At the DD-PBE0 on HSE06 geometries level, the Sn-Ga pair (Sn_Si–Ga_Si) in c-elemental silicon (charge 0, spin 1/2, about C3v symmetry, nucleus: Si with 4 Si at 2.35 to 2.36 Å, 5.94 Å from the atom with the most spin, mean of 3 alike) (remark: probably depends on the cell's size) shows a net unpaired spin inside the atomic Voronoi polyhedron of 0.011 electrons.